First-principles data

Task: estimate the PBEsol result for MoW$_2$Si$_6$ (C222) ((100) biaxial strain, ε = +1.2%).
Answer: lowest optical phonon frequency at Γ (imaginary shown as negative) 150.3 cm^-1

Q: What does PBEsol give for Na2Mn2CS (P4mm)?
A: The formation enthalpy is -0.2 eV/atom.

Task: estimate the GFN1-xTB (tight binding) result for MoW$_2$S$_3$Se$_3$ (Cm) ((001) biaxial strain, ε = +0.75%).
Answer: average volume per atom 18 Å³ per atom

When unstrained MgSiO3 (enstatite, Pbca) is measured, the band gap is 8.8 eV (300 K, normal-incidence specular reflectance).
Task: estimate the HSE06@PBE result for MgSiO3 (R3c) (+1.5% uniaxial strain along [0001]).
Answer: computed smallest valence-to-conduction band gap at the same k-point 6.847 eV

Task: estimate the PBEsol result for GaAl3N4 (Pm).
Answer: average volume per atom 11 Å³ per atom

Q: What does r2SCAN+rVV10 give for MnMgO$_2$ (C2/m)?
A: The maximum spin magnetic moment on a single atom is 4.485 Bohr magnetons.

Task: estimate the r²SCAN result for Sr2AlTaO6 (P4/mmm).
Answer: average volume per atom 12 Å³ per atom

Q: What does MACE-MPA-0+D3(BJ) (machine-learned potential) give for In$_2$SeS (Pm) (-1% uniaxial strain parallel to [100])?
A: The energy difference ΔE with respect to the unstrained lattice is 0.567 meV/atom and the uniaxial stress (+ tensile, − compressive) is -0.633 GPa.